Calculated properties

| Compound | Space group | Case | Method | Enthalpy of solution of Sr [eV] | Heat of solution of strontium at its solubility limit [eV] | Change in supercell volume due to one Sr atom [Å3] |
|---|---|---|---|---|---|---|
| Hf6NSc | C2/c, no. 15 | single strontium impurity atom | r2SCAN | 2.64 | 2.64 | 9.8 |